{"formula": "Hg2SeTe", "sg": "Pmn21", "case": "(100) surface, 4.5 Å film", "xc": "HSE12", "electron affinity (EA) [eV]": 3.63}
{"formula": "MoFr2OCl5(100) surface", "sg": "#107", "case": "14.5 Å thick film", "xc": "DFT (PBEsol)", "electron affinity (EA) [eV]": 4.72}
{"formula": "SrO3(100) surface", "sg": "#41", "case": "8.8 Å thick film", "xc": "HSE06 hybrid DFT", "electron affinity (EA) [eV]": 0.82}
{"formula": "AgV3S6(11-20) surface", "sg": "#148", "case": "5.5 Å thick film", "xc": "HSE06 hybrid DFT", "remark": "doubtful", "electron affinity (EA) [eV]": 5.31}
{"formula": "rocksalt strontium polonide(001) surface", "case": "13.5 Å thick film", "xc": "HSE06 hybrid DFT", "electron affinity (EA) [eV]": 2.39}
{"formula": "silver antimony sulfide (AgSbS2)", "sg": "#13", "case": "(001)-oriented surface, 5.4 Å thick film", "xc": "DFT (PBEsol)", "electron affinity (EA) [eV]": 4.16}
{"formula": "CuLuO3(100) surface", "sg": "#62", "case": "12.2 Å thick film", "xc": "r2SCAN meta-GGA", "electron affinity (EA) [eV]": 5.77}
{"formula": "Zn3S2Te", "sg": "P63mc", "case": "(10-10) surface, 10.3 Å film", "xc": "HSE06 hybrid DFT", "electron affinity (EA) [eV]": 3.83}
{"formula": "AgCaF4(110) surface", "sg": "#88", "case": "8.1 Å thick film", "xc": "OFR2", "electron affinity (EA) [eV]": 6.94}
{"formula": "GaSiO3", "sg": "P-31m", "case": "(11-20) surface, 7.0 Å film", "xc": "r2SCAN meta-GGA", "electron affinity (EA) [eV]": 3.81}
{"formula": "MoLu2O6(101) surface", "sg": "#121", "case": "11.6 Å thick film", "xc": "HISS", "electron affinity (EA) [eV]": 2.75}
{"formula": "SnZrS3Se", "sg": "#31", "case": "nanosheet, 1L", "xc": "HSE06+D3", "remark": "doubtful", "electron affinity (EA) [eV]": 5.98}
{"formula": "ordered In0.25Ga0.75P0.25Sb0.75(010) surface", "sg": "#1", "case": "4.3 Å thick film", "xc": "HSE06 hybrid DFT", "electron affinity (EA) [eV]": 3.57}
{"formula": "Al2In3N3P2(010) surface", "sg": "#8", "case": "3.6 Å thick film", "xc": "r2SCAN meta-GGA", "electron affinity (EA) [eV]": 3.52}
{"formula": "Pt2SnVSe8", "sg": "#12", "case": "nanosheet, number of layers: 2", "xc": "HSE06 hybrid DFT", "electron affinity (EA) [eV]": 4.91}
{"formula": "ordered Cd0.2Zn0.8O(100) surface", "sg": "#82", "case": "3.7 Å thick film", "xc": "HSE06 hybrid DFT", "electron affinity (EA) [eV]": 4.39}
{"formula": "scandium niobate (ScNbO4)", "sg": "#15", "case": "(010)-oriented surface, 10.5 Å thick film", "xc": "r2SCAN meta-GGA", "remark": "doubtful: the cells may differ in a second way, such as a distortion that only some of them made, so their differences needn't come from the stated change", "electron affinity (EA) [eV]": 3.10}
{"formula": "lanthanum yttrium sulfide (LaYS3)", "sg": "#11", "case": "(110)-oriented surface, 10.6 Å thick film", "xc": "r2SCAN+SOC", "electron affinity (EA) [eV]": 4.25}
{"formula": "VCsSe2(001) surface", "sg": "#15", "case": "5.3 Å thick film", "xc": "PBEsol+SOC", "electron affinity (EA) [eV]": 3.51}
{"formula": "In4N3As", "sg": "P3m1", "case": "(11-20) surface, 7.3 Å film", "xc": "r2SCAN+D3(BJ)-ATM", "electron affinity (EA) [eV]": 4.63}
{"formula": "Al5As3Sb2", "sg": "R3m", "case": "(11-20) surface, 8.3 Å film", "xc": "HSE06 hybrid DFT", "electron affinity (EA) [eV]": 4.03}
{"formula": "ordered ScSbSe1.5Te1.5", "sg": "#8", "case": "nanosheet, 1L", "xc": "r2SCAN+D3(BJ)", "remark": "doubtful", "electron affinity (EA) [eV]": 4.04}
{"formula": "LiSb3O4Cl2(110) surface", "sg": "#38", "case": "3.7 Å thick film", "xc": "PBEsol+D3", "electron affinity (EA) [eV]": 2.59}
{"formula": "ordered PbSn2S1.5Se1.5(10-10) surface", "sg": "#164", "case": "7.2 Å thick film", "xc": "HSE12", "electron affinity (EA) [eV]": 4.19}
{"formula": "silica (SiO2)", "sg": "#14", "case": "(001)-oriented surface, 4.1 Å thick film", "xc": "optB86b-vdW", "electron affinity (EA) [eV]": 2.88, "measured": "SiO2 (amorphous): electron affinity 0.9 eV (298 K)"}
{"formula": "AuRbSe(100) surface", "sg": "#63", "case": "13.5 Å thick film", "xc": "HSE06 hybrid DFT", "electron affinity (EA) [eV]": 2.28}
{"formula": "TlRb2Br3(001) surface", "sg": "#71", "case": "21.5 Å thick film", "xc": "DFT (PBEsol)", "electron affinity (EA) [eV]": 1.27}
{"formula": "ordered Ba0.5Sr0.5ZrO3(100) surface", "sg": "#121", "case": "8.7 Å thick film", "xc": "DFT (PBEsol)", "electron affinity (EA) [eV]": 2.23}
{"formula": "bismuth selenobromide (BiSeBr)", "sg": "#186", "case": "nanosheet, number of layers: 3", "xc": "rev-vdW-DF2", "remark": "doubtful", "electron affinity (EA) [eV]": 5.79}
{"formula": "TlCs2Sb(100) surface", "sg": "#44", "case": "9.2 Å thick film", "xc": "HSE06 hybrid DFT", "electron affinity (EA) [eV]": 0.94}
{"formula": "Lu2O2Se", "sg": "P-3m1", "case": "(11-20) surface, 3.7 Å film", "xc": "HSE12", "electron affinity (EA) [eV]": 2.32}
{"formula": "CrSc2F8(110) surface", "sg": "#12", "case": "15.3 Å thick film", "xc": "N12", "electron affinity (EA) [eV]": 5.08}